V2TiB4 (No. 71) by DFT (r2SCAN) → shear modulus 252 GPa, Young's modulus 580 GPa
Ti2CaN3 (No. 71) by DFT (r2SCAN) → shear modulus 103 GPa, Young's modulus 259 GPa
SnGaTi6 (No. 187) by DFT (PBEsol) → shear modulus 35 GPa, Young's modulus 97 GPa
Ni2Co3Y (No. 191) by DFT (r2SCAN) → shear modulus 43 GPa, Young's modulus 116 GPa
Mn3Ca2O8 (No. 12) by r2SCAN+U+rVV10 → shear modulus 65 GPa, Young's modulus 170 GPa
Li2Co3NbO8 (R-3m) by r2SCAN+rVV10 → shear modulus 71 GPa, Young's modulus 184 GPa
PdNi2Hf2 (No. 139) by DFT (r2SCAN) → shear modulus 56 GPa, Young's modulus 152 GPa
Mg14CdZnO16 (P4/mmm) by DFT (r2SCAN) → shear modulus 119 GPa, Young's modulus 289 GPa
Bi16Mg7InO48 (Fmmm) by DFT (r2SCAN) → shear modulus 69 GPa, Young's modulus 179 GPa
CaAs2P (No. 2) by r2SCAN+rVV10 → shear modulus 33 GPa, Young's modulus 81 GPa
rock-salt LuBi (Fm-3m) by r2SCAN+rVV10 → shear modulus 41 GPa, Young's modulus 101 GPa
MnGaAl2 (P42/mnm) by DFT (r2SCAN) → shear modulus 70 GPa, Young's modulus 168 GPa
Hf2MgO5 (No. 63) by DFT (r2SCAN) → shear modulus 69 GPa, Young's modulus 181 GPa
MgAs4 (No. 92) by r2SCAN+rVV10 → shear modulus 31 GPa, Young's modulus 78 GPa
Sr8Cu7BeF32 (Immm) by r2SCAN+U → shear modulus 25 GPa, Young's modulus 69 GPa
SbAs3Te6 (Cm) by r2SCAN+rVV10 → shear modulus 17 GPa, Young's modulus 42 GPa